| Formula | System | Functional | Remark | Result |
|---|---|---|---|---|
| amorphous Si3N4 with 4.3 NH2 and 4.3 NH per nm² | p-toluidine adsorbed, 1.16 nm² cell | r2SCAN+rVV10 | one patch of a glass that a learned potential made; the slab has a lower form | closest H···N contact, H of the molecule to N of the surface 2.07 angstrom; closest N···H contact, N of the molecule to H of the surface 2.17 angstrom; adsorbate net charge from Bader analysis -0.02 e |
| AlN(0001) with θ(NH2) = 0.75 and θ(NH3) = 0.25 per top-layer Al atom | tricarbonyl(1,3-cyclohexadiene)ruthenium adsorbed, 1.00 nm² cell | r2SCAN+rVV10 | the polar slab has an unscreened field | closest H···N contact, H of the molecule to N of the surface 2.55 angstrom; adsorbate net charge from Bader analysis -0.03 e |